| Formula | Symmetry | System | Theory | Remark | Result |
|---|---|---|---|---|---|
| atomic O adsorbed on Si-terminated Mo3Si(110) precovered with 17.7 O per nm² | - | 1.35 nm² cell | rev-vdW-DF2 | this method missed its lab check on clean surfaces; the surface itself rearranges; the layer rearranges into a lower form than its reference; the layer has a lower arrangement that the search missed; may include a further rebuilding of the surface | reaction energy of formation from gaseous H2O and gaseous H2 -0.77 eV; E_ads − E_ads(clean surface), positive if weaker -0.11 eV |
| amorphous oxide of In and Ga in the atomic ratio 1:1 | - | Ga atom (bonded to 4 O; 2.49 Å from the defect) at interstitial H (charge -1; as a hydroxyl; nearest metals Ga at 2.3 Å, Ga at 2.5 Å, In at 2.5 Å, In at 3.2 Å and In at 3.2 Å) | r2SCAN meta-GGA | such values missed their lab check; a learned potential made the glass; metals trap two of the electrons, and in HSE06 such forms are almost never as stable as charge +1; includes a lasting rearrangement of the glass | C_Q(⁷¹Ga) 19.7 MHz; electric field gradient asymmetry parameter 0.47 |
| monoclinic ZrO2 | P21/c | Cl replacing O, on the O site with 3 Zr neighbours at a mean 2.09 Å, net spin 0 μB at charge +1 and 1 μB at charge 0 | DD-r²SCAN | from an extrapolated curve; such values missed their lab check | Franck–Condon relaxation energy in charge state 0 after a vertical transition from charge state +1 0.67 eV; S (q = 0, from the q = +1 geometry) 14 |
| trigonal tantalum nitride Ta2N | P-31m | vacancy-assisted Fe migration, on Ta's site, paired with a vacancy of Ta | r2SCAN meta-GGA | not checked against measurements | binding energy of the solute–vacancy pair (positive values mean binding) 0.23 eV |
| CHCCHCC(ads) → CHCC(ads) + CHC(ads) on IrAl(110) (Al/Ir termination, Al precoverage 15.6 nm⁻²) | - | 1.02 nm² cell | optB88-vdW//rev-vdW-DF2 | the same calculation in rev-vdW-DF2 missed its lab check on clean surfaces' barriers; the surface itself rearranges; the barrier may be too high, as the path starts above the reactants' lowest state; the products may have a lower form, or attract | reverse activation energy relative to the separately adsorbed products 0.66 eV |
| β-Si3N4 | - | Mg replacing Si paired with Hf replacing Si, charge 0, atom: N with 1 Si at 1.65 Å, 1 Hf at 1.87 Å and 1 Mg at 1.92 Å, 1.9 Å from the defect | r2SCAN meta-GGA | - | QTAIM atomic charge of N in the ground state -1.91 e; Bader charge difference Δq of N (defective minus pristine crystal) 0.40 e |
| a shorted capacitor of wurtzite Zn0.67Mg0.33O (0001) between N-ended MoN(0001) electrodes | - | 8 cation planes thick, ordered alloy with zigzag chains of the rarer cation, NiAs-type MoN strained to fit the film, abrupt single-domain model | r²SCAN+rVV10 | not checked against measurements | minor principal strain imposed on the electrode to fit the film (positive in tension) -1.7 %; higher principal epitaxial strain of the electrode on the film (tensile positive) -1.7 % |
| gaseous Co(tBu-dad)2 | - | name: bis(1,4-di-tert-butyl-1,4-diazabutadiene)cobalt | PBE0-D3(BJ)//ωB97X-D3(BJ) | the quartet is spin-contaminated, so the true gap may differ much | change in electronic energy from doublet to quartet 0.29 eV |
| Pt/Zr(0001) (single adatom) | - | - | transition-state theory on RPBE with PBEsol's prefactor | the same calculation in r2SCAN+rVV10 missed its lab check on barriers; the program warned about an electronic state; the slab's magnetism may be an artefact | k_hop per path along the easiest direction (T = 25 °C) 3.8e+07 s⁻¹; k_hop per path along the easiest direction (T = 100 °C) 3.5e+08 s⁻¹; k_hop per path along the easiest direction (T = 250 °C) 4.4e+09 s⁻¹; k_hop per path along the easiest direction (T = 400 °C) 1.8e+10 s⁻¹ |
| Nb | Im-3m | Sc on Nb's site at the 1/2⟨111⟩ screw dislocation, Burgers vector 1/2⟨111⟩, line along ⟨111⟩, one defect per 8.5 Å of line | r²SCAN on PBEsol geometries | this method missed its lab check in other metals | binding energy to the dislocation (positive = attractive) 0.21 eV |
| lone Rh adatom at a step of Au(100) whose edge runs along a close-packed row | - | - | r²SCAN+rVV10 | the adatom is metastable, as it's lower once it enters or rearranges the surface; functionals disagree on its spin | d(Au)_min at the bottom of the step 2.63 Å; atoms-in-molecules (Bader) charge at the step foot 0.19 e; size of the Hirshfeld local spin moment at the step foot 1.06 Bohr magnetons |
| theta-Al2O3 | - | Al vacancy paired with N replacing O, charge +3, spin 1/2, on the Al site with 4 O at a mean 1.77 Å and the O site with 3 Al at a mean 1.83 Å, about Cs symmetry, nucleus: Al with 6 O at 1.82 to 2.17 Å, 3.08 Å from the atom with the most spin | PBEsol on HSE06 geometries | - | ²⁷Al quadrupolar coupling constant 4.47 MHz; spin density integrated over the atom's Voronoi cell 0.004 electrons |